{"formula": "GeO₄W", "sg": "Cmmm, no. 65", "xc": "r²SCAN+U", "ΔE_f [eV per atom]": -1.95}
{"formula": "RbCrVO3F3", "sg": "Cc", "xc": "r²SCAN+U", "magnetic moment [μB per atom]": 0.00}
{"formula": "Au₂CsIn₃", "sg": "P3̄m1, no. 164", "xc": "r2SCAN", "shear modulus G [GPa]": 12, "elastic modulus (E) [GPa]": 31}
{"formula": "Li₂Sn₂Te₃", "sg": "R3̄m, no. 166", "xc": "r²SCAN+rVV10", "bulk modulus B_0 [GPa]": 38}
{"formula": "AlO₃Rh", "sg": "R3m, no. 160", "xc": "r2SCAN", "magnetic moment [μB per atom]": 0.00}
{"formula": "H₄K₂Ni", "sg": "I4/mmm, no. 139", "xc": "r2SCAN", "ρ_calc [g/cm³]": 1.94, "energy relative to competing phases [meV per atom]": 20, "cohesion energy [eV per atom]": 2.50}
{"formula": "Ra2SiSb4", "sg": "I-42d", "case": "temperature: 300", "xc": "derived from AMSET without the carriers' screening of phonons (r²SCAN's bands fitted to HSE06's, with spin-orbit coupling), and from the phonons' Boltzmann equation (r²SCAN)", "peak n-type ZT at 300 K with the calculated lattice thermal conductivity": 0.31}
{"formula": "AlAs₂GaGeSi", "sg": "P6₃mc, no. 186", "xc": "r²SCAN+rVV10, without spin-orbit coupling, at 300 K", "electron effective mass for density of states calculations [m₀]": 2.86, "valence-band DOS effective mass [m₀]": 0.85}
{"formula": "O₁₆Pb₂Te₇", "sg": "C2, no. 5", "case": "(001) slab", "xc": "r2SCAN", "surface formation energy [J/m²]": 0.20}
{"formula": "lithium yttrium fluoride", "sg": "P4/nbm, no. 125", "xc": "r2SCAN", "magnetic moment [μB per atom]": 0.00}
{"formula": "Ca₂Ga₂O₅", "sg": "Ima2, no. 46", "xc": "r2SCAN", "ρ_calc [g/cm³]": 4.58, "energy relative to competing phases [meV per atom]": 9, "cohesion energy [eV per atom]": 5.30}
{"formula": "molybdenum difluoride dioxide", "sg": "Cmcm, no. 63", "case": "(001) slab", "xc": "r2SCAN", "surface formation energy [J/m²]": 0.08}